DFT results

We ran ωB97X-D3(BJ) on the transition state of the gas-phase ligand exchange MoCp(CO)2(NO) + AlCl3 → MoCl(CO)2(NO) + AlCpCl2 (elementary reaction 1 of 2 in the spin-singlet route) and found that its magnitude of ν_imag is 91 cm⁻¹ and its overall charge on the first reactant's atoms by Hirshfeld (stockholder) partitioning is 0.29 e.

We ran PBE0-D3(BJ)//ωB97X-D3(BJ) on gaseous TaHCl2⁻ (quartet, anion of: dichlorohydridotantalum) (remark: a ground state's spin is unsure) and found that its ΔEel(quartet → doublet) is 0.25 eV.

When the reaction O-SiMe3* + SiH2(NEt2)2 → O-SiH2(NEt2)* + SiMe3(NEt2) (inhibitor's displacement; following O-H* + SiMe3(NMe2) → O-SiMe3* + HNMe2; the grafted Si is bonded to one O of the surface) on α-cristobalite SiO2(101) surface with a single-silanol density of 4.9 nm⁻² (1.63 nm² surface cell) is calculated with RPBE//r²SCAN+rVV10 (remark: not checked against measurements; a higher saddle may lie on the way), the Ea from the adsorbed state is 2.92 eV, the energy of the transition state above the separated reactants is 3.42 eV, the Ea,rev (from adsorbed products) is 2.88 eV and the overall energy barrier including desorption (largest rise from any state to a later one) is 3.42 eV.

When an In atom (with a share of the trapped electrons; neighbours O at 2.08, 2.18, 2.21 and 2.27 Å; nearest metal Zn at 3.02 Å; 1.75 Å from the defect) at an O vacancy (charge 0; the missing O was bonded to 3 In; nearest metals In at 1.7 Å, In at 1.8 Å, In at 2.1 Å, Zn at 3.1 Å and In at 3.2 Å) in amorphous InGaZnO4 (a-InGaZnO4) is calculated with HSE06 on r²SCAN geometries (remark: such values missed their lab check, which had only other elements; a learned potential made the glass), the ¹¹⁵In NQCC (C_Q) is 366 MHz and the η (EFG) is 0.72.

We ran HSE06 on As on O's site in beta-Ga2O3 [C2/m] (on the O site with 3 Ga neighbours at a mean 1.87 Å, net spin 0 μB at charge +1 and 1 μB at charge 0, in a metastable form at charge 0) (remark: one charge is never the lowest (negative U); such values missed their lab check) and found that its Franck–Condon relaxation energy in charge state +1 after a vertical transition from charge state 0 is 1.76 eV, its Huang–Rhys factor in charge state +1, starting from the geometry of charge state 0 is 33, its energy of the effective phonon mode at charge +1, 1D configuration coordinate for the +1/0 transition is 50 meV and its energy of the effective phonon mode at charge 0, 1D configuration coordinate for the +1/0 transition is 31 meV.

When wurtzite AlN with substitutional Hf (8.33% of cations) and substitutional C (8.33% of anions) (zero pressure, one Al44Hf4C4N44 SQS) is calculated with LDA (remark: the same calculation in r2SCAN+rVV10 missed its lab check), the high-frequency dielectric constant perpendicular to the c axis is 5.00 and the out-of-plane optical dielectric constant (parallel to c) is 5.41.

We ran PBE0-D3(BJ) on the gas-phase reaction PBr3 + NH3 → PBr2(NH2) + HBr (remark: not checked against measurements) and found that its ΔrH(298 K) is 8.1 kJ mol⁻¹ and its reaction entropy change at 298 K, 1 bar is 9 J/(mol K).

When an O atom (bonded to 2 In, 1 Ga and 1 Zn at 1.88 to 2.58 Å) in amorphous In-Ga-Zn-O (In:Ga:Zn = 3:2:1) (defect-free, melt-quenched sample 1) is calculated with LAK on r²SCAN geometries (remark: such values missed their lab check; a learned potential made the glass; the sign means little, as η is near 1), the NQCC C_Q for ¹⁷O is -2.49 MHz.